{"formula": "reaction Al(C2H5)3* → Al(C2H5)2* + C2H5* on Al/Ni-terminated NiAl(110) precovered with 1.8 (Cp) per nm²", "case": "surface cell area 1.64 nm²", "xc": "optB88-vdW//rev-vdW-DF2", "remark": "the same calculation in rev-vdW-DF2 missed its lab check on clean surfaces' barriers; only an estimate, as no saddle converged; the clean surface's cell may differ in width", "transition-state destabilization relative to the clean surface, both energies referenced to the gas (positive = less stable) [eV]": -0.19}